First-principles data

[ωB97X-D3(BJ)] gaseous WO2Br⁺, singlet, cation of: bromodioxotungsten: centre-to-ligand W–O distance = 1.666 Å, distance between the tungsten and bromine atoms = 2.330 Å, bond angle ∠(Br–W–O) = 107 deg, ∠O–W–O = 105 deg
[rev-vdW-DF2] the reaction Al(CH3)(Cp)* → Al(Cp)* + CH3* on Al-terminated θ-CuAl2(001) (remark: this method missed its lab check; a bond is so stretched that an adsorbate may be little more than its pieces; the barrier may be far too high, as the path may not begin at the reactant's lowest pose; the path may not begin at the reactant's pose): activation energy from the adsorbed reactant = 0.48 eV
[ωB97M-V/SMD//B3LYP-D4] first intermediate for Ta-O bond breaking with aqueous HF2⁻ as the etching species (Ta2O5 represented by the TaO(OH)2-OTaO(OH)2 cluster), 3 further explicit waters, etchant at 1 mol/L, a path on which the metal first binds the new group; at this point: with the bond whole and a new group other than water on the metal: WBI of the Ta–O bond to the leaving group = 1.08, IAO net charge q(Ta) of the central atom = 2.07 e, IAO charge on the leaving O = -0.80 e, Wiberg bond index (WBI) for the new Ta-F bond = 0.58
[transition-state theory on rev-vdW-DF2//r2SCAN+rVV10] amorphous Ta2O5 with 4.7 OH per nm², reaction O-H* + Ru(acac)2(CO)2 → O-Ru(acac)(CO)2* + Hacac (Ru(acac)2(CO)2 = bis(acetylacetonato)dicarbonylruthenium), 1.27 nm² cell, gas at 10 Pa (remark: this method missed its lab check on sticking probabilities; crowded by its periodic images; one patch of a glass that a learned potential made; the saddle may be that of another motion; the slab has a lower form): activation energy of the reaction from the adsorbed state, from the local Arrhenius slope at 250 °C = 1.39 eV, log10 of the first-order rate constant for reaction of the adsorbed species, in s⁻¹, at 250 °C = 0.1, log10 of the back-reaction rate constant in s⁻¹ at 250 °C = 11.4, log10 γ (γ = reaction probability per collision) at 250 °C = -7.8